[r²SCAN + a Boltzmann size-effect model] L12 NbZn3 (Pm-3m), averaged over orientations, single crystal with fully diffuse surfaces (remark: not checked against measurements; its bulk resistivity comes from a calculation that missed its lab check): ρ_film (5 nm, 295 K) = 25.5 μΩ·cm, ρ_film (10 nm, 295 K) = 18.7 μΩ·cm, ρ_film (20 nm, 295 K) = 15.1 μΩ·cm, ρ_film (50 nm, 295 K) = 12.8 μΩ·cm